First-principles data

With DFT (r2SCAN), we obtain for Rh2SbTe3 [No. 6] a L* of 75, a colour parameter a* of -1, a CIELAB yellow-blue coordinate b* of -3 and a metric chroma C*_ab of 4.